First-principles data

formula & space group & system & method & remark & result \\
\hline
Sn2TiO4 & P42/mbc, #135 & H on the O site (next to 1 Sn and 2 Ti), on 1 of 16 sublattice sites & DFT (LDA) & doubtful: the moment doesn't fit the electron count, so bands are partly filled on this k-mesh & net spin magnetic moment per cell 0.893 Bohr magnetons; largest local magnetic moment (spin contribution) 0.472 Bohr magnetons \\
BiBO3 & P21/c, #14 & P on the O site (site 1 of 3), on 1 of 24 sublattice sites & DFT-r2SCAN & - & net spin magnetic moment per cell 1 Bohr magnetons; largest local magnetic moment (spin contribution) 0.294 Bohr magnetons \\
RbTe & Pbam, #55 & Ca on the Rb site, on 1 of 16 sublattice sites & DFT (LDA) & - & net spin magnetic moment per cell 0.905 Bohr magnetons; largest local magnetic moment (spin contribution) 0.170 Bohr magnetons \\
In4Ga2AlP7 & R3m, #160 & neutral In-site vacancy (site 4 of 4), cell size N_atoms = 42 & PBEsol+SOC & doubtful: the moment doesn't fit the electron count, so bands are partly filled on this k-mesh & net spin magnetic moment per cell 1.16 Bohr magnetons; largest local magnetic moment (spin contribution) 0.275 Bohr magnetons; largest orbital moment magnitude on any atom 0.001 Bohr magnetons \\
monoclinic InVO4 & C2/m, #12 & Cd on the In site (site 1 of 2), on 1 of 4 sublattice sites & DFT-r2SCAN & - & net spin magnetic moment per cell 1 Bohr magnetons; largest local magnetic moment (spin contribution) 0.365 Bohr magnetons \\
Sc3In2AlN6 & Pmm2, #25 & Ti on the Sc site (site 2 of 3), on 1 of 12 sublattice sites & r²SCAN+D3(BJ) & doubtful: the moment doesn't fit the electron count, so bands are partly filled on this k-mesh & net spin magnetic moment per cell 0.704 Bohr magnetons; largest local magnetic moment (spin contribution) 0.284 Bohr magnetons \\
Fe6CoNi3 & P4mm, #99 & Ag on the Fe site (site 1 of 6), Ag doping level: 16.7% & DFT-r2SCAN & - & net spin magnetic moment per cell 18.61 Bohr magnetons; largest local magnetic moment (spin contribution) 3.088 Bohr magnetons \\
Ba2TaN3 & C2/c, #15 & C on the N site (site 1 of 4), on 1 of 12 sublattice sites & DFT-PBEsol & - & net spin magnetic moment per cell 1 Bohr magnetons; largest local magnetic moment (spin contribution) 0.306 Bohr magnetons \\
γ-Ni2SiO4 & - & Cu on the Ni site, on 1 of 8 sublattice sites & DFT-PBEsol & - & net spin magnetic moment per cell 15 Bohr magnetons; largest local magnetic moment (spin contribution) 1.594 Bohr magnetons \\
monoclinic ZrO2 & P21/c, #14 & Gd on the Zr site, on 1 of 8 sublattice sites & DFT-PBEsol & doubtful & net spin magnetic moment per cell 6.22 Bohr magnetons; largest local magnetic moment (spin contribution) 6.758 Bohr magnetons \\
Pb2Bi2S3Po2 & P-3m1, #164 & neutral antisite Pb on the S sublattice (next to 3 Bi and 3 Pb), cell size N_atoms = 36 & rVV10 & doubtful: the moment doesn't fit the electron count, so bands are partly filled on this k-mesh & net spin magnetic moment per cell 0.710 Bohr magnetons; largest local magnetic moment (spin contribution) 0.120 Bohr magnetons \\
reidite (ZrSiO4) & I41/a, #88 & vanadium on the Si site, on 1 of 4 sublattice sites & DFT-r2SCAN & - & net spin magnetic moment per cell 1 Bohr magnetons; largest local magnetic moment (spin contribution) 0.783 Bohr magnetons \\
Ruddlesden-Popper K3Ni2F7 & - & Ba on the K site (9-fold site), on 1 of 6 sublattice sites & AM05 & not the ground state & net spin magnetic moment per cell 7 Bohr magnetons; largest local magnetic moment (spin contribution) 1.554 Bohr magnetons \\
OsBr4 & Cmmm, #65 & Sb on the Os site, on 1 of 6 sublattice sites & mBEEF & doubtful: the moment doesn't fit the electron count, so bands are partly filled on this k-mesh & net spin magnetic moment per cell 2.334 Bohr magnetons; largest local magnetic moment (spin contribution) 1.415 Bohr magnetons \\
Sr2In4O7N & Pma2, #28 & middle dopant pair & rev-vdW-DF2 & - & net spin magnetic moment per cell 2 Bohr magnetons; largest local magnetic moment (spin contribution) 0.537 Bohr magnetons \\
RbHS & R3m & neutral Rb vacancy, 36-atom cell & DFT-HSE06 & doubtful & net spin magnetic moment per cell 1 Bohr magnetons \\
NbSeI3 & C2/c, #15 & Sb on the Se site, on 1 of 8 sublattice sites & r²SCAN+D3(BJ)-ATM & - & net spin magnetic moment per cell 1 Bohr magnetons; largest local magnetic moment (spin contribution) 0.253 Bohr magnetons \\
K2PbSnAs2 & P3m1 & neutral K vacancy (3-fold site), 24-atom cell & r²SCAN+rVV10 & doubtful & net spin magnetic moment per cell 0.000 Bohr magnetons; largest local magnetic moment (spin contribution) 0.000 Bohr magnetons \\
WNiAl2 & Fm-3m, #225 & Mn on the Ni site, Mn doping level: 25% & SCAN+rVV10 & doubtful & net spin magnetic moment per cell 3.938 Bohr magnetons \\
chalcopyrite CdSnP2 & I-42d, #122 & Re on the Cd site, on 1 of 10 sublattice sites & DFT-r2SCAN & doubtful: the moment doesn't fit the electron count, so bands are partly filled on this k-mesh & net spin magnetic moment per cell 0.725 Bohr magnetons; largest local magnetic moment (spin contribution) 0.168 Bohr magnetons \\
Cu2Cr3SbS8 & R-3m & Zn substituting for Cu, 1 in 4 & HISS & - & net spin magnetic moment per cell 17.02 Bohr magnetons; largest local magnetic moment (spin contribution) 2.911 Bohr magnetons \\
AuInCr4S8 & F-43m & neutral Cr vacancy, 28-atom cell & DFT-r2SCAN & - & net spin magnetic moment per cell 18 Bohr magnetons; largest local magnetic moment (spin contribution) 2.900 Bohr magnetons \\
In2GaAlP4 & Pc & neutral P vacancy (next to 1 Al, 2 Ga and 1 In), 32-atom cell & mTASK & - & net spin magnetic moment per cell 1 Bohr magnetons; largest local magnetic moment (spin contribution) 0.232 Bohr magnetons \\
MnBi2GeS6 & R3, #146 & Mg on the Bi site (site 1 of 2), on 1 of 6 sublattice sites & AM05 & not the ground state; doubtful: the moment doesn't fit the electron count, so bands are partly filled on this k-mesh & net spin magnetic moment per cell 10.15 Bohr magnetons; largest local magnetic moment (spin contribution) 3.783 Bohr magnetons \\
SnSi6C7 & R3, #146 & neutral native C interstitial, cell size N_atoms = 28 & DFT (LDA) & - & net spin magnetic moment per cell 1.996 Bohr magnetons; largest local magnetic moment (spin contribution) 0.664 Bohr magnetons \\
CdFe2O4 & I41/amd & neutral Cd vacancy, 28-atom cell & AM05+U & - & net spin magnetic moment per cell 0.004 Bohr magnetons; largest local magnetic moment (spin contribution) 4.276 Bohr magnetons \\
CaWO4 & C2/c, #15 & Re on the W site, on 1 of 4 sublattice sites & AK13 & - & net spin magnetic moment per cell 1 Bohr magnetons; largest local magnetic moment (spin contribution) 0.760 Bohr magnetons \\
Mg3Cd2Zn3O8 & Cm, #8 & neutral Zn-site vacancy (site 3 of 3), cell size N_atoms = 32 & DFT-PBEsol & - & net spin magnetic moment per cell 1.999 Bohr magnetons; largest local magnetic moment (spin contribution) 0.465 Bohr magnetons \\
NaAgF2 & R-3m, #166 & Hg on the Na site, on 1 of 7 sublattice sites & DFT (LDA) & doubtful & net spin magnetic moment per cell 0.000 Bohr magnetons; largest local magnetic moment (spin contribution) 0.000 Bohr magnetons \\
ZrNbO4F & P2221, #17 & La on the Zr site, on 1 of 4 sublattice sites & DFT-PBEsol & doubtful & net spin magnetic moment per cell 0.492 Bohr magnetons; largest local magnetic moment (spin contribution) 0.056 Bohr magnetons \\
BaGaBO3F2 & P63/m, #176 & Na on the Ba site, on 1 of 6 sublattice sites & DFT-PBEsol & - & net spin magnetic moment per cell 1 Bohr magnetons; largest local magnetic moment (spin contribution) 0.062 Bohr magnetons \\
AlCl3 & - & Zn substituting for Al in a sheet, 1 in 8 & DFT (LDA) & - & net spin magnetic moment per cell 1 Bohr magnetons; largest local magnetic moment (spin contribution) 0.111 Bohr magnetons \\